Computed values

Calculations on Mn2FeMoO6 [#146] with optB88-vdW (remark: doubtful) yield a computed VBM–CBM gap of 0.00 eV.
With PBEsol, we obtain for Y3AlN [Pm-3m] a formation energy of -1.03 eV atom⁻¹.
With PBEsol, we obtain for Mg2GeO4 [Fddd] a bulk modulus B0 of 116 GPa. In the lab, Mg2GeO4 (olivine, Pnma) shows a bulk modulus of 120 GPa (single crystal, 298 K, adiabatic).
Calculations on Si2GeSn [#156] (-3% equibiaxial strain in (10-10), other strain components zero) with HSE06 yield a computed VBM–CBM gap of 0.00 eV.
With r2SCAN+D3(BJ), we obtain for NaGaSTe [#164] (remark: without LO-TO splitting) a highest-frequency Γ mode without LO–TO splitting of 328 cm⁻¹.
With PBEsol, we obtain for MgCu2Zn [#225] a bulk modulus B0 of 103 GPa.
With HSE06, we obtain for YAg5As [#123] (remark: doubtful: it includes the strain energy of another functional's geometry) a formation energy of 0.01 eV atom⁻¹.
Calculations on BeCd4Se5 [R3m] with PBEsol yield a minimum optical phonon frequency ω_min at the Γ point (imaginary modes negative) of 24.58 cm⁻¹.
With PBEsol, we obtain for ZrTe2 [#11] a computed VBM–CBM gap of 0.00 eV.
Calculations on L10 TaIr ([100] axis strained uniaxially by +1.5%) with r2SCAN yield a unit cell dimension c of 3.826 angstrom, a ρ of 19.43 g/cm^3, a mean NN distance of 2.798 angstrom, a minimum distance from Ta to its nearest neighbors of 2.798 angstrom, a longest Ta–X distance (X = first-shell neighbor) of 2.915 angstrom and a strain averaged over the two transverse directions of -0.405 %.
With MACE-MPA-0 (machine-learned potential), we obtain for tetragonal VIr (-0.5% biaxial strain parallel to (100)) a ΔE vs. the undeformed cell of 1.185 meV/atom and a mean in-plane stress (negative in compression) of -2.778 GPa.
Calculations on KRhTe2 [#166] with PBEsol (remark: doubtful) yield an average high-frequency dielectric constant of 16.76, a lattice thermal conductivity at 300 K, averaged over x, y and z of 2.902 W/(m·K), a basal-plane (⊥ c) lattice thermal conductivity at T = 300 K of 3.623 W/(m·K), a phonon thermal conductivity along the c-axis at 300 K of 1.460 W/(m·K), an isotopically pure lattice thermal conductivity κ_pure at 300 K, averaged over x, y and z of 2.927 W/(m·K) and a static refractive index n(0) averaged over directions of 4.094.